First-principles data

1. tetragonal RbMg₄P₃ [P4/mmm]: PET-OMat-S (machine-learned potential) C44 6.43 GPa, Poisson's ratio (Hill) 0.256
2. cubic HfNiCuIn [F4̄3m]: DFT-r2SCAN C44 87.24 GPa, Poisson's ratio (Hill) 0.322, speed of sound (longitudinal, polycrystalline) 4.560 km s⁻¹, transverse wave speed c_T in a polycrystalline solid 2.336 km s⁻¹, θ_D from elastic constants 312.6 K
3. trigonal Hf₂Ta₃N₄ [P3̄m1]: SevenNet-0 (machine-learned potential) C44 73.35 GPa, Poisson's ratio (Hill) 0.408, speed of sound (longitudinal, polycrystalline) 4.882 km s⁻¹, transverse wave speed c_T in a polycrystalline solid 1.926 km s⁻¹, θ_D from elastic constants 282.6 K
4. rhombohedral CsNaLiAs [R3m]: DFT-PBEsol C44 2.15 GPa, Poisson's ratio (Hill) 0.299
5. rhombohedral InPbSb₂ [R3̄m]: PET-OMat-S (machine-learned potential) C44 25.52 GPa, Poisson's ratio (Hill) 0.372, speed of sound (longitudinal, polycrystalline) 3.053 km s⁻¹, transverse wave speed c_T in a polycrystalline solid 1.379 km s⁻¹, θ_D from elastic constants 147.8 K
6. rhombohedral KSrSCl [R3m]: PET-OMat-S (machine-learned potential) C44 13.12 GPa, Poisson's ratio (Hill) 0.251, speed of sound (longitudinal, polycrystalline) 4.056 km s⁻¹, transverse wave speed c_T in a polycrystalline solid 2.340 km s⁻¹, θ_D from elastic constants 246.7 K
7. hexagonal HfZrAsP [P6̄m2]: MACE-MPA-0 (machine-learned potential) C44 119.0 GPa, Poisson's ratio (Hill) 0.234, speed of sound (longitudinal, polycrystalline) 5.543 km s⁻¹, transverse wave speed c_T in a polycrystalline solid 3.265 km s⁻¹, θ_D from elastic constants 402.4 K
8. rhombohedral Ga₇Sb₅As₂ [R3m]: PET-MAD-S 1.6 (machine-learned potential) C44 28.99 GPa, Poisson's ratio (Hill) 0.246, Vickers hardness (empirical model) 4.910 GPa, speed of sound (longitudinal, polycrystalline) 4.210 km s⁻¹, transverse wave speed c_T in a polycrystalline solid 2.443 km s⁻¹, θ_D from elastic constants 268.6 K